First-principles data

Crystal  System  Functional  Remark  Result
gaseous InMe2Cl⁻  doublet, anion of: chlorodimethylindium  ωB97X-D3(BJ)  -  zero-point energy 1.913 eV
the gas-phase dissociative electron attachment e⁻ + InMe2(iBu) → InMe(iBu)⁻ + CH3  -  ωB97M-V//ωB97X-D3(BJ)  not checked against measurements  thermochemical threshold energy at 0 K 1.45 eV
non-crystalline Al₂O₃ with 7.2 surface OH groups per square nanometer  reaction O-H* + Ru(EtCp)2 → O-Ru(EtCp)* + EtCpH (Ru(EtCp)2 = bis(ethylcyclopentadienyl)ruthenium) at a full inhibitor layer of (dimethylamino)trimethylsilane (bound by SiMe3(NMe2) + H* → SiC3H9* + C2H7N; 2.7 per nm²), 1.11 nm² cell, gas at 10 Pa  transition-state theory on HSE06-D3(BJ)//r2SCAN+rVV10  not checked against measurements; a higher saddle may lie on the way; from a constrained structure, not a true saddle; one patch of a glass that a learned potential made; the slab has a lower form; with estimated vibrations  Arrhenius activation energy of the reaction from the adsorbed state (250 °C) 3.84 eV; log10 of the rate constant of the reaction from the adsorbed state in s⁻¹ (250 °C) -25.1; log10 of the reaction probability per collision (250 °C) -36.3
amorphous multicomponent oxide with In, Ga and Zn cations in a mole ratio of 1:2:1  12 O atoms (those within 4 Å of the defect) at an O vacancy (charge +2; the missing O was bonded to 2 In and 1 Ga; nearest metals In at 2.4 Å, Ga at 2.6 Å, Ga at 2.8 Å, In at 3.0 Å and Ga at 3.2 Å)  r²SCAN  not checked against measurements; a learned potential made the glass; without the cell's charged background, about 0.2 eV higher per unit of positive charge  mean initial-state O 1s binding-energy shift (relative to the same atoms without the defect) 0.17 eV
Si₃N₄/Si(001)  Si atom (bonded to 3 N at 1.69 to 1.97 Å and 1 Si at 2.32 Å; at the interface) in a stack  PBEsol ΔSCF on HSE06 geometries  atoms' shifts narrowly missed their lab check; one small model of the interface; the frozen core made Si's shifts 12% too large in test molecules  core-level Si 2p binding-energy shift (relative to the mean line inside the Si) 1.93 eV; initial-state part of the Si 2p shift (relative to the mean line inside the Si) 1.31 eV; final-state (screening) part of the Si 2p shift (relative to the mean line inside the Si) 0.62 eV
Σ7 (321)[-111] symmetric tilt grain boundary in rock-salt HfN  -  GGA-PBEsol  not checked against measurements  work of separation 3.09 J/m²
surface-bound CH₂CHCC on aluminum-terminated Al₃Ta(110)  -  rev-vdW-DF2  -  shortest bond from adsorbate C to surface Al 1.95 Å; shortest bond from adsorbate C to surface Ta 2.31 Å; longest C-C bond length within the adsorbate 1.52 Å; longest C-H bond length within the adsorbate 1.11 Å
carbon-doped oxide (SiCOH) with one CH3 for every three Si (amorphous Si₃₀C₁₀O₅₅H₃₀ model)  reaction Si-O + NH3 → Si-NH2 + H-O of one molecule with one Si-O bond, at one 1.63 Å bond picked for a low transition state, with the attacked Si bonded to 4 O, and the leaving O to 2 Si at an angle of 126° to the bond  rev-vdW-DF2 on r2SCAN+rVV10 geometries  the same calculation in r2SCAN+rVV10 missed its lab check on reaction energies; the glass is a bond-switching model  reaction energy (from the free gas and the empty glass, negative if favourable) 0.31 eV
clean Ge(001)-2×1, strained by +1.5% in its plane  reaction Ge2H6(g) → GeH3* + GeH3* (dissociative adsorption; the two halves go to the two atoms of one dimer) at whichever two nearby dimer atoms give the lowest path (bare Ge and bare Ge), 2.64 nm² cell  rev-vdW-DF2//r2SCAN+rVV10  not checked against measurements  adsorption energy before reaction (negative if bound) -0.51 eV; reaction energy (from the separated reactants to the product) -1.62 eV
Ir(111)-(2×2) with 0.25 ML of O in fcc sites  intact adsorbed NH2, coverage 0.98 per nm²  r2SCAN on r2SCAN+rVV10 geometries  -  work function with the adsorbate 5.17 eV
In-terminated InP(001) capped with HfO₂  In atom (bonded to 2 O at 2.12 to 2.14 Å and 2 P at 2.54 to 2.57 Å; 0.6 Å into the InP from the interface) in a stack  r2SCAN ΔSCF on HSE06 geometries  atoms' shifts narrowly missed their lab check; one small model of the interface  core-level In 3d binding-energy shift (relative to the mean line inside the InP) 0.14 eV
amorphous indium zinc oxide with an atomic In:Zn ratio of 1:2  O atom (bonded to 1 In and 3 Zn; 3.23 Å from the defect) at an O vacancy (charge 0; the missing O was bonded to 1 In and 3 Zn; nearest metals In at 1.3 Å, Zn at 1.7 Å, Zn at 2.4 Å, Zn at 2.6 Å and Zn at 3.5 Å)  r²SCAN  not checked against measurements; a learned potential made the glass; with the core hole its sign may differ  initial-state O 1s binding-energy shift (relative to its element's mean in the defect-free film) -0.01 eV; initial-state O 1s binding-energy shift (relative to the same atom without the defect) -0.03 eV
glassy In₂O₃  O atom (bonded to 4 In; 2.71 Å from the defect) at an O vacancy holding one H (charge +1; as H on metal; the missing O was bonded to 4 In; nearest metals In at 2.0 Å, In at 2.1 Å, In at 2.4 Å, In at 2.4 Å and In at 3.7 Å)  LAK on r2SCAN geometries  such values missed their lab check; a learned potential made the glass  quadrupole coupling C_Q of ¹⁷O 1.92 MHz
reaction NbO(OH)(g) + e⁻ → NbO(g) + OH⁺(g) + 2e⁻  -  ωB97M-V//ωB97X-D3(BJ)  not checked against measurements  thermochemical threshold energy at 0 K 17.68 eV
a Ge dangling bond (backed by two O and one Ge) with added H near the interface of GeO2 on Ge(001) (model 2)  1.2 Å into the amorphous GeO2 from interface 1  r²SCAN  one site in one model; a lower structure may be missing; not checked against measurements  passivation reaction energy (negative if exothermic) exchanging atoms with H2 molecules (Fermi level at mid-gap of Ge) -0.73 eV
*CH₃CHC(O)CHCHCHC → *CH₂CHC(O)CHCHCHC + *H over Rh(111)  -  rev-vdW-DF2  not checked against measurements  reaction energy (each species adsorbed separately) -0.17 eV